Calculated properties

We ran r2SCAN+rVV10 on monoclinic Sb2AsTeS (space group C2/m) (remark: doubtful: it includes the strain energy of another functional's geometry) and found that its mixing energy relative to Sb2AsS2 and Sb2AsTe2 in the C2/m structure is 1.444 meV per atom.